Hf₂Zr₅C₃N₄ in Cm, neutral antisite carbon on the nitrogen sublattice (CN) (site 3 of 4), 42 atoms/cell / HISS / N(E) within ~0.4 eV of E_F 0.175 states/eV per atom
InAlGaNAs₂ in P1 / DFT-PBEsol / N(E) within ~0.4 eV of E_F 0.091 states/eV per atom / alloy formation enthalpy from the Cm parent compounds InAl₂NAs₂ and InGa₂NAs₂ 17.48 meV per atom
Fe3Co4 in R-3m, neutral Co vacancy (site 1 of 2), 28-atom cell / HISS / N(E) within ~0.4 eV of E_F 0.170 states/eV per atom / spin polarization near E_F 3.01 % / total magnetization of the cell 62.81 Bohr magnetons / maximum site-projected spin moment 3.316 Bohr magnetons
Pt₂PdAl in P4/mbm / rev-vdW-DF2 / N(E) within ~0.4 eV of E_F 0.615 states/eV per atom
NiIn₅ in I4/mcm, neutral nickel vacancy (VNi), 24 atoms/cell / DFT-HSE06 / N(E) within ~0.4 eV of E_F 0.320 states/eV per atom
TiAl₇ in Fm3̄m, neutral antisite aluminum on the titanium sublattice (AlTi), 32 atoms/cell / DFT (LDA) / N(E) within ~0.4 eV of E_F 0.541 states/eV per atom
Ru₅CuAl₆ in Immm, neutral nitrogen interstitial (Nᵢ), 24 atoms/cell / HSE12s / N(E) within ~0.4 eV of E_F 0.198 states/eV per atom
ZrRhAl₅ in P4/mmm / DFT (LDA) / N(E) within ~0.4 eV of E_F 0.332 states/eV per atom
Co7Pd2Ni in P3m1 / vdW-DF / N(E) within ~0.4 eV of E_F 0.969 states/eV per atom / spin polarization near E_F -63.24 % / maximum site-projected spin moment 1.742 Bohr magnetons
ScNi₂Zn₁₀ in P1̄, neutral antisite scandium on the nickel sublattice (ScNi) (site 2 of 2), 26 atoms/cell / DFT-HSE06 / N(E) within ~0.4 eV of E_F 0.315 states/eV per atom
Sc₂CoAs in Amm2 / BLYP / N(E) within ~0.4 eV of E_F 0.729 states/eV per atom
Mg₂Sc₃Ag₃ in C2/m, neutral scandium vacancy (VSc) (next to 8 Ag and 6 Sc), 32 atoms/cell / DFT-HSE06 / N(E) within ~0.4 eV of E_F 0.562 states/eV per atom
La₃Ru₂Sn₇ in P2/m / DFT-HSE06 / N(E) within ~0.4 eV of E_F 0.490 states/eV per atom
TiAgCuAl in P4mm, neutral aluminum vacancy (VAl), 32 atoms/cell / DFT-r2SCAN / N(E) within ~0.4 eV of E_F 0.721 states/eV per atom
ordered Ta₀.₇₅Nb₀.₂₅Co₃ in Cmmm, neutral tantalum vacancy (VTa) (site 1 of 2), 32 atoms/cell / DFT-r2SCAN / N(E) within ~0.4 eV of E_F 0.659 states/eV per atom / spin polarization near E_F -82.94 % / total magnetization of the cell 19.39 Bohr magnetons / maximum site-projected spin moment 1.353 Bohr magnetons
Ru₂IrNiAl₄ in R3̄m, neutral aluminum vacancy (VAl) (14-fold site), 32 atoms/cell / BLYP / N(E) within ~0.4 eV of E_F 0.347 states/eV per atom
FeAl5 in P21/m, neutral Fe interstitial, 36-atom cell / revTPSS / N(E) within ~0.4 eV of E_F 0.419 states/eV per atom
AgCu5 in P4/mmm / DFT-HSE06 / N(E) within ~0.4 eV of E_F 0.244 states/eV per atom
Fe₁₁AgGe₄ in P4̄3m / DFT-HSE06 / N(E) within ~0.4 eV of E_F 0.324 states/eV per atom / spin polarization near E_F -35.12 % / maximum site-projected spin moment 2.992 Bohr magnetons
Y₃IrAl₃SnGe in P3 / DFT-PBEsol / N(E) within ~0.4 eV of E_F 0.291 states/eV per atom
La₃Al₂O₇ in I4/mmm, aluminum-site tin (SnAl), 1/8 substitution / r²SCAN+rVV10 / N(E) within ~0.4 eV of E_F 0.131 states/eV per atom
Nb3AlC2N2 in P3m1, neutral Al-on-Nb antisite (next to 1 C and 3 N), 32-atom cell / DFT-HSE06 / N(E) within ~0.4 eV of E_F 0.221 states/eV per atom
BaAgPb₆ in P4/mmm / DFT-r2SCAN / N(E) within ~0.4 eV of E_F 0.372 states/eV per atom
ZrTa3Ir4Si4 in Pm, neutral Ta vacancy (next to 6 Ir, 5 Si, 2 Ta and 2 Zr), 24-atom cell / vdW-DF-cx / N(E) within ~0.4 eV of E_F 0.514 states/eV per atom
Mg₂CdS₂Te in Cm / optB88-vdW / N(E) within ~0.4 eV of E_F 0.101 states/eV per atom
Hf2Zn in I4/mmm, Ta substituting for Hf, 1 in 18 / DFT-PBEsol / N(E) within ~0.4 eV of E_F 0.754 states/eV per atom
Mg₃Cu₈In in P3m1 / optB88-vdW / N(E) within ~0.4 eV of E_F 0.354 states/eV per atom
Sc₃PdNi₂ in P4/mmm / DFT-HSE06 / N(E) within ~0.4 eV of E_F 0.516 states/eV per atom
gamma′-TiCo₃, titanium-site tantalum (TaTi), 1/8 substitution / OFR2 / N(E) within ~0.4 eV of E_F 1.025 states/eV per atom / spin polarization near E_F -64.05 % / total magnetization of the cell 20.98 Bohr magnetons / maximum site-projected spin moment 1.147 Bohr magnetons
PdCo₂AuIn₆ in Pm / SCAN / N(E) within ~0.4 eV of E_F 0.528 states/eV per atom
Fe₄PdNi₇ in Cmmm / DFT-r2SCAN / N(E) within ~0.4 eV of E_F 0.842 states/eV per atom / spin polarization near E_F -66.11 % / maximum site-projected spin moment 3.069 Bohr magnetons / alloy formation enthalpy from the Cmmm parent compounds Fe₅Ni₇ and Pd₅Ni₇ -6.271 meV per atom
NbWRu₂O₈ in Pmmm, neutral ruthenium vacancy (VRu) (site 1 of 2), 36 atoms/cell / DFT-r2SCAN / N(E) within ~0.4 eV of E_F 0.516 states/eV per atom